compound & space group & system & functional & surface energy γ [J m⁻²] \\
\hline
BaYAgO3 & P21/m & (100) surface, ending in Ba over O & DFT-r2SCAN & 0.90 \\
Mg4Al & Immm & (011) surface, ending in Mg over Mg and Al & DFT-r2SCAN & 0.87 \\
orthorhombic Cu3AsS4 & Pmn21 & (010)-oriented surface, top layer CuAsS2, then Cu2S2 & DFT-r2SCAN & 0.34 \\
orthorhombic ZrRhSi & Pnma & (101)-oriented surface, top layer ZrSi, then Zr & DFT-r2SCAN & 2.10 \\
NdFeO3 & Pnma & (100) surface, ending in 2 O over Nd & r2SCAN+U & 1.32 \\
tetragonal K2SrP4O12 & I-4 & (100)-oriented surface, top layer O, then half a plane of O, P, 3 O, P and O & DFT-r2SCAN & 0.53 \\
tetragonal Mg4MnTe4Se & I-4 & (210)-oriented surface, top layer Mg, then Mg2MnTe4Se & r2SCAN+rVV10 & 0.50 \\
SrLaGa4 & P6/mmm & (0001) surface, ending in half a plane of Sr over 2 Ga & DFT-r2SCAN & 1.06 \\
tetragonal Ba2OTe & P4/nmm & (100)-oriented surface, top layer Ba2OTe, then Ba2OTe & r2SCAN+rVV10 & 0.64 \\
orthorhombic Ba2ZnS3 & Pnma & (100)-oriented surface, top layer Ba, then S and S & r2SCAN+rVV10 & 0.84 \\
orthorhombic Ba3AlO4F & Pnma & (010)-oriented surface, top layer Ba, then O & DFT-r2SCAN & 0.62 \\
orthorhombic YbPdIn2 & Cmcm & (010)-oriented surface, top layer Yb, then 2 In & DFT-r2SCAN & 0.84 \\
LaZnAsO & R-3m & (10-14) surface, ending in ZnO over LaAs & DFT-r2SCAN & 0.54 \\
trigonal BaY2S3 & P-3m1 & (10-10)-oriented surface, top layer S (out of YS), then Y (out of YS) and BaS & DFT-r2SCAN & 0.93 \\
monoclinic Gd3MnI3 & P21/m & (10-1)-oriented surface, top layer I, then I and Gd & r2SCAN+rVV10 & 0.28 \\
tetragonal Y2CdGe2 & P4/mbm & (100)-oriented surface, top layer half a plane of Cd, then Ge & DFT-r2SCAN & 1.14 \\